Compound	Space group	Case	Method	Calculated band gap [eV]	expt.
NaZnAlSb2	I-4m2	-	HSEsol	0.09	-
orthorhombic V₂LiBr₆	Fdd2	-	r2SCAN+U	0.31	-
rhombohedral RhTeI	R3m	-	r2SCAN+rVV10	0.46	-
monoclinic Ni₂ScB₂	C2/c	-	r2SCAN meta-GGA	0.00	-
zinc-blende CuBr	-	-	HSE06 hybrid DFT	2.20	band gap = 2.94 eV (cubic, 300 K, direct)
hexagonal Ga₃Eu₂Ge	P6̄m2	-	r2SCAN meta-GGA	0.00	-
Sc4CoC2O	P63/mmc	no spin	r2SCAN meta-GGA	0.00	-
monoclinic Hg₂TeCl₂	P2₁/m	-	HSE06 hybrid DFT	2.69	-
Na5Fe6Ge2As4	Cmm2	-	r2SCAN meta-GGA	0.00	-
CsTiO2	P1	-	HSE06 hybrid DFT	1.34	-
PbI2	P21/c	-	r2SCAN+rVV10	2.46	PbI2 (P-3m1): band gap = 2.32 eV (298 K, direct)
Tl2CeCl6	Fm-3m	-	r2SCAN meta-GGA	1.93	-
tetragonal InCdKAs₂	I4̄m2	-	HSE06 hybrid DFT	0.53	-
rhombohedral FeBaO₃	R3m	-	r2SCAN+U	0.92	-
monoclinic TlNa₄I₃Br₂	C2/m	-	DD-r2SCANH with spin-orbit coupling	4.18	-
orthorhombic Ir₂Mg₃Ba₁₂	Immm	-	r2SCAN meta-GGA	0.00	-
LiAu2TaS4	P2/m	-	HSE06+D3	0.00	-
orthorhombic AgS	Cmce	-	HSEsol	2.01	-
monoclinic SnSc₂Rb₂Se₅	P2₁/m	-	r2SCAN+rVV10	1.56	-
orthorhombic HgMgBaAs₂	Pnma	-	HSE06 hybrid DFT	1.02	-
Pb2FeO3Br	P4/nmm	-	r2SCAN+U+rVV10	1.95	-
CuFeCrO4	Imma	-	r2SCAN+U	0.00	-
rhombohedral TaNaN₂	R3̄m	-	r2SCAN meta-GGA	1.62	-
orthorhombic BiKP₂O₇	Cmcm	-	DD-r2SCANH with spin-orbit coupling	6.44	-
tetragonal SnAcAlBr₈	I4̄	-	optB86b-vdW	3.08	-
monoclinic ZrSe₂I₂	C2/m	-	G0W0 with spin-orbit coupling	2.16	-
tetragonal IrAgRb₂Br₆	I4/m	-	HSEsol	2.23	-
BaMnF4	Cmc21	-	HSE06 hybrid DFT	5.25	-
hexagonal CuBaSb	P6₃/mmc	-	r2SCANh	0.34	-
trigonal NbRuSrO₆	P3̄1m	-	r2SCAN meta-GGA	1.19	-
rhombohedral HfBe₂Ba₂O₆	R3̄m	-	HSE06 hybrid DFT	6.33	-
V4MoC5	P-6m2	-	DFT (PBE)	0.00	-